Calculated properties

Crystal & Space group & Case & Theory & Remark & Result & experiment \\
\hline
Pd2PtSn & P4/mmm, #123 & - & rVV10 & - & elastic constant C13 124.3 GPa; elastic constant C33 216.7 GPa; elastic constant C44 69.71 GPa; Poisson's ratio (Hill average) 0.338; longitudinal speed of sound in a polycrystal 4.253 km/s; transverse speed of sound in a polycrystal 2.105 km/s & - \\
NaMg4SbBi2 & P4/mmm, #123 & - & PBEsol & doubtful: the cell is unstable against strain in DFT & elastic constant C11 60.02 GPa; elastic constant C12 10.01 GPa; elastic constant C13 12.14 GPa; elastic constant C33 49.96 GPa; elastic constant C44 -14.52 GPa & - \\
Hg2Be3S3Te2 & R3m, #160 & - & PBEsol & - & formation energy -0.37 eV/atom & - \\
ScSi & Cmcm & on the lattice of YSi & r2SCAN+rVV10+SOC & - & density of states within about 0.2 eV of the Fermi level 0.560 states/eV per atom; mean Fermi velocity 4.070 10⁵ m/s & - \\
alpha-Bi2O3 & P21/c & +0.8% biaxial strain in the (001) plane & HSE06 & - & calculated smallest direct gap 3.614 eV & unstrained Bi2O3 (β, tetragonal, P-421c): band gap = 2.58 eV \\
ordered PdIn0.5Ga0.5 & P4/mmm, #123 & - & PBEsol & - & volume 15.8 Å³/atom & - \\
Cs2NaAlF6 & Fm-3m, #225 & - & PBEsol & - & static dielectric constant 7.5 & - \\
MgGaAlSe2Te2 & C2, #5 & - & PBEsol & - & volume 28.2 Å³/atom & - \\
InRh2Si & P4/mmm, #123 & constrained to the MgRh2Si lattice & HSE06 & - & density of states within about 0.2 eV of the Fermi level 0.291 states/eV per atom; mean Fermi velocity 6.015 10⁵ m/s & - \\
In3Ga4P6As & R3m, #160 & (0001)-plane biaxial strain: -1.5% & PBEsol & - & energy relative to the unstrained cell 5.127 meV/atom; mean in-plane stress, positive in tension -2.466 GPa & - \\
Cs4BeBi2 & R-3m, #166 & - & PET-OMat-S (machine-learned potential) & - & shear modulus (Hill average) 3.77 GPa; Young's modulus (Hill average) 9.85 GPa; elastic constant C11 14.38 GPa; elastic constant C12 6.01 GPa; elastic constant C13 3.33 GPa; elastic constant C33 22.52 GPa & - \\
La3YO4Br2I2 & I4mm, #107 & - & HSE06+D3(BJ) & - & bulk modulus 45 GPa & - \\
TiRh2Al3 & P4/mmm, #123 & - & PBEsol & - & bulk modulus 166 GPa & - \\
Cs3KAu2AsP & Pm, #6 & - & r²SCAN & - & lattice constant a 6.479 Å; lattice constant b 6.627 Å; lattice constant c 6.840 Å; density 5.619 g/cm³; mean distance to the nearest neighbour 3.017 Å; β of the conventional cell 109.3 ° & - \\
Cs2CaS2 & Ibam & - & DD-PBE0 & - & calculated band gap 4.53 eV & - \\
Rb2LiIrBr6 & P-3m1 & - & rSCAN & - & calculated smallest direct gap 2.011 eV & - \\